Simulation summary

crystal & system & functional & remark & ν̃_harm [cm-1] \\
\hline
α-cristobalite SiO2(101) with 4.9 single silanols per nm² & band of the Si-O stretch of OH bonded to Si (one mode per cell) at the reacting site after the step Hf-O-H* + Hf(NMe2)4 → Hf-O-Hf(NMe2)3* + HNMe2 (earlier: HfCl4 binds at O-H and loses Cl as HCl, then H2O replaces the grafted group's Cl with OH, releasing HCl (three times)), 1.6 nm² cell & rev-vdW-DF2 & such values missed their lab check in r2SCAN+rVV10; the product may have lower forms & 968 \\